PbW3O9 [Cmcm] by DFT (r2SCAN) -> density 8.28 g/cm³, energy above competing phases 15 meV/atom, cohesive energy 6.18 eV/atom, states at Fermi level 0.18 per eV per atom
orthorhombic Cu$_2$ZnSiS$_4$ by DFT (PBE) -> density 3.94 g/cm³, energy above competing phases -6 meV/atom, cohesive energy 3.68 eV/atom; vs measured: density 3.968 g/cm³ (wurtz-stannite, 300 K, X-ray)
Zn$_4$AlSbTe$_4$ [I-4] by DFT (r2SCAN) -> density 5.29 g/cm³, energy above competing phases 41 meV/atom, cohesive energy 2.58 eV/atom
ZnBe2Mn2S5 [P3m1] by r²SCAN+rVV10 -> density 3.29 g/cm³, energy above competing phases 66 meV/atom, cohesive energy 4.24 eV/atom
LaCl3 [P63/mmc] by DFT (r2SCAN) -> density 4.14 g/cm³, energy above competing phases 154 meV/atom, cohesive energy 4.60 eV/atom; vs measured: LaCl3 (P63/m): density 3.86 g/cm³ (single crystal), cohesive energy 4.84 eV per atom (heats of formation)
Hf$_2$Zr$_3$O$_{10}$ [Imm2] by DFT (r2SCAN) -> density 7.92 g/cm³, energy above competing phases 60 meV/atom, cohesive energy 7.59 eV/atom
Cs$_2$Te [Fm-3m] by DFT (r2SCAN) -> density 3.63 g/cm³, cohesive energy 2.45 eV/atom; vs measured: Cs2Te (Pnma): density 4.3 g/cm³ (pycnometric)
Mn$_3$NiN [P4/mmm] by DFT (r2SCAN) -> density 6.64 g/cm³, energy above competing phases 159 meV/atom, cohesive energy 4.08 eV/atom, states at Fermi level 0.50 per eV per atom
VReCl6 [P-31m] by r²SCAN+U -> density 3.56 g/cm³, energy above competing phases 22 meV/atom
RbCuF4 [I4/mcm], no spin by r²SCAN+U -> density 3.64 g/cm³
scheelite-type PbWO$_4$ [I4$_1$/a] by DFT (PBE) -> density 8.03 g/cm³, energy above competing phases -54 meV/atom, cohesive energy 5.91 eV/atom; vs measured: density 8.24 g/cm³
glaserite-type Na$_3$Fe(PO$_4$)$_2$ by r²SCAN+U -> density 3.31 g/cm³, energy above competing phases -15 meV/atom
SrHgCdF$_6$ [P-62c] by r²SCAN+rVV10 -> density 7.46 g/cm³, energy above competing phases 4 meV/atom, cohesive energy 3.86 eV/atom
La4Y7Mg7Zn2 [P4mm] by DFT (r2SCAN) -> density 4.35 g/cm³, cohesive energy 3.12 eV/atom
Th4Pa3Ru3 [P63mc] by DFT-LDA -> density 13.45 g/cm³, states at Fermi level 1.42 per eV per atom
Nb5Si3 [P63/mcm] by DFT (PBE) -> density 6.96 g/cm³, energy above competing phases 92 meV/atom, cohesive energy 6.67 eV/atom, states at Fermi level 0.61 per eV per atom; vs measured: density 7.05 g/cm³ (hexagonal, stabilized by carbon, nitrogen and boron)
hexagonal perovskite CsCuCl$_3$ [P6$_1$22] by r²SCAN+rVV10 -> density 3.80 g/cm³, energy above competing phases -16 meV/atom, cohesive energy 3.23 eV/atom
K$_2$Sr$_2$NCl$_3$ [R-3m] by DFT (r2SCAN) -> density 2.98 g/cm³, energy above competing phases 38 meV/atom, cohesive energy 3.67 eV/atom
Na3Ba2V2Se8 [P2] by DFT (r2SCAN) -> density 3.97 g/cm³, cohesive energy 3.81 eV/atom, states at Fermi level 0.06 per eV per atom
AlH$_2$Cl [C2/m] by r²SCAN+D4 -> density 1.28 g/cm³, energy above competing phases 170 meV/atom
Hf$_2$TcIr [Fm-3m] by DFT (r2SCAN) -> density 15.72 g/cm³, energy above competing phases -102 meV/atom, cohesive energy 7.50 eV/atom, states at Fermi level 0.15 per eV per atom
Li$_3$Mn$_2$SnP [P4mm] by DFT (r2SCAN) -> density 3.93 g/cm³, cohesive energy 3.04 eV/atom
Co$_2$RhSn$_2$ [Pmc2$_1$] by DFT (r2SCAN) -> density 9.52 g/cm³, energy above competing phases 191 meV/atom, cohesive energy 4.34 eV/atom, states at Fermi level 0.40 per eV per atom
Ca$_2$Mn$_2$AsF$_5$ [I4mm] by r²SCAN+U -> density 3.81 g/cm³